{"compound": "monoclinic Sr2Pd3", "space_group": "C2/c", "method": "DFT-HSE06", "near-Fermi-level density of states (DOS, window half-width ≈ 0.4 eV) [states/eV per atom]": 0.216}
{"compound": "orthorhombic Sc4SbTe3", "space_group": "Cmmm", "system": "neutral scandium interstitial (Sc_{i}), 32-atom cell", "method": "mBEEF", "near-Fermi-level density of states (DOS, window half-width ≈ 0.4 eV) [states/eV per atom]": 0.672}
{"compound": "tetragonal Sr2Pd4GeBi3", "space_group": "P-4m2", "method": "HSEsol", "near-Fermi-level density of states (DOS, window half-width ≈ 0.4 eV) [states/eV per atom]": 0.412}
{"compound": "ZrTaW14", "space_group": "Cmmm", "method": "r2SCAN+SOC", "near-Fermi-level density of states (DOS, window half-width ≈ 0.4 eV) [states/eV per atom]": 0.368}